First-principles data

At the PET-OMat-S (machine-learned potential) level, monoclinic Nb2WO8 (space group Cm, no. 8) shows an average volume per atom of 15 Å³/atom.

According to PBEsol, TaRhNi4 (space group F-43m) (+2% biaxial strain in the (111) plane) has a theoretical VBM–CBM gap of 0.0 eV.